bare W(110) versus amorphous Si3N4 with 4.3 NH2 and 4.3 NH per nm², initial uptake of HfCl4 after the inhibitor benzaldehyde (100 Pa; a layer with a one-molecule gap in each cell wherever it stays), precursor at 10 Pa by transition-state theory on rev-vdW-DF2//r2SCAN+rVV10 (no better than guessing on published processes) (remark: this method missed its lab check on sticking probabilities; first steps on ideal surfaces, not a film's selectivity; one patch of a glass that a learned potential made; the slab has a lower form; this approach missed its lab check on selectivity; uptake on Si3N4 may be too high; uptake on W(110) may be too high) => log10 of the uptake rate on W(110) over that on Si3N4 (150 °C) 0.0, log10 of the uptake rate on W(110) over that on Si3N4 (250 °C) 0.0, log10 of the uptake rate on W(110) over that on Si3N4 (350 °C) 0.0